Simulation summary

monoclinic Pr3Ga5O12 in Pm; DFT (r2SCAN) (remark: 4f moments left out); net magnetization 0.0 μB/atom
trigonal lithium hexafluorogermanate in P-31m; DFT (r2SCAN); net magnetization 0.0 μB/atom
tetragonal NaSrSn2P2 in P4mm; r²SCAN+rVV10; net magnetization 0.0 μB/atom
cubic Y3Cu3Sb4 in I-43d; DFT (r2SCAN); net magnetization 0.0 μB/atom
tetragonal RaB2S4 in I422; DFT (r2SCAN); net magnetization 0.0 μB/atom
hexagonal LaPdP in P6_3/mmc; r²SCAN+rVV10; net magnetization 0.0 μB/atom
orthorhombic YGaGeO5 in Pbam; DFT (r2SCAN); net magnetization 0.0 μB/atom
cubic Ba4MgCd3 in Im-3m; DFT (r2SCAN); net magnetization 0.0 μB/atom
triclinic HfSeS2 in P-1; HSE06+D3; net magnetization 0.0 μB/atom
orthorhombic BaSiN2 in Cmce; DFT (r2SCAN); net magnetization 0.0 μB/atom
orthorhombic tin monosulfide in Ama2; vdW-DF3-opt2; net magnetization 0.0 μB/atom
Li2VCl6 in P-31m; DFT (r2SCAN); net magnetization 0.1 μB/atom